{"formula": "Mn1 Pt1 Te2", "sg": "Pmma", "xc": "PET-OMat-S (machine-learned potential)", "energy of formation [eV/atom]": -0.15}
{"formula": "Li2 S2 V1", "sg": "Fmm2", "xc": "PBEsol", "energy of formation [eV/atom]": -0.91}
{"formula": "C2 Hf1 Ta1 V1", "sg": "R3m", "xc": "AM05", "remark": "doubtful: it includes the strain energy of another functional's geometry", "energy of formation [eV/atom]": -0.61}
{"formula": "CdZnTeSe", "sg": "R3m", "xc": "PBEsol+D3(BJ)", "remark": "doubtful: it includes the strain energy of another functional's geometry", "energy of formation [eV/atom]": -0.40}
{"formula": "Pb1 Pt3 S1 Sn1 Te1", "sg": "R3m", "case": "1:1 superlattice", "xc": "PBE", "energy of formation [eV/atom]": -0.30}
{"formula": "Co1 Cu2 Pt2 Ru1 Ti2", "sg": "Pmmm", "case": "2:2 superlattice", "xc": "PBEsol", "energy of formation [eV/atom]": -0.50}
{"formula": "C1 Sn1", "sg": "P6_3mc", "xc": "MACE-MPA-0 (machine-learned potential)", "energy of formation [eV/atom]": 0.74}
{"formula": "N4 Nb2 Ta1 V1", "sg": "Pmm2", "case": "2:2 superlattice", "xc": "PET-OMat-S (machine-learned potential)", "energy of formation [eV/atom]": -1.14}